formula & case & method & volume per atom [Å^3/atom] \\
\hline
AlB2-type ScZn2 & under an applied pressure of 3 GPa & PBEsol & 16.1 \\